First-principles data

formula & symmetry & system & method & remark & result & observed \\
\hline
TiVPtTe$_{6}$ & Cm & - & MS-B86bl & doubtful: it includes the strain energy of another functional's geometry & ΔH$_{f}$ -0.50 eV atom⁻¹ & - \\
In$_{3}$Co$_{3}$V$_{2}$O$_{14}$ & Cm & - & PBE+U & - & magnetic moment per atom 0.18 μB per atom & - \\
VS2H & R3m & +1% uniaxial strain along [1-100] & HSE06+D3 & - & strain averaged over the two transverse directions -0.218 % & - \\
MgAg$_{2}$SiS$_{2}$Se$_{2}$ & C2 & - & DFT-LDA & doubtful & directional harmonic mean hole mass ⟨1/m$_{h}$*⟩⁻¹ 1.089 m_e & - \\
lead sulfide (PbS) & Cmcm & external pressure of 4 GPa & DFT-LDA & - & theoretical band gap 0.76 eV & PbS (phase not stated) at ambient pressure: band gap = 0.41 eV (bulk crystal) \\
RbVS$_{2}$ & R$\bar{3}$m & - & GGA-PBEsol & without LO-TO splitting & top zone-centre optical mode 300 cm^-1 & - \\
LaGeTaO6 & P42nm & - & GGA-PBEsol & - & directional harmonic mean hole mass ⟨1/m$_{h}$*⟩⁻¹ 4.524 m_e & - \\
ScAl$_{6}$GaN$_{8}$ & P3m1 & under uniaxial strain of +1.2% in the [0001] direction & MACE-MPA-0+D3(BJ) (machine-learned potential) & - & strain energy per atom 1.238 meV/atom; uniaxial stress σ (positive in tension) 3.072 GPa & - \\
Ni9ZnSb2 & I4/mmm & I4/mmm order with 67% unlike pairs & PET-OMat-S (machine-learned potential) & - & V/N 12.4 Å^3/atom & - \\
carbon diselenide (CSe$_{2}$) & R$\bar{3}$c & external pressure of 1 GPa & rVV10 & - & V/N 26.1 Å^3/atom & - \\
Ta$_{5}$VRhSb & Pmm2 & - & PBEsol+DMFT & - & theoretical band gap 0.00 eV & - \\
NaP$_{3}$O$_{8}$ & C2/m & - & GGA-PBEsol & without LO-TO splitting & top zone-centre optical mode 1271 cm^-1 & - \\
Kr & R-3m & - & rev-vdW-DF2 & - & V/N 45.6 Å^3/atom & - \\
ZrNi$_{5}$Ag$_{2}$ & I4/mmm & - & r²SCAN & - & V/N 13.3 Å^3/atom & - \\
BaSrIn$_{4}$O$_{8}$ & P$\bar{3}$1m & - & HSE & - & ΔH$_{f}$ -1.88 eV atom⁻¹ & - \\
Cu$_{2}$ZnPbS$_{4}$ & Ama2 & - & r²SCAN & - & ΔH$_{f}$ -0.48 eV atom⁻¹ & - \\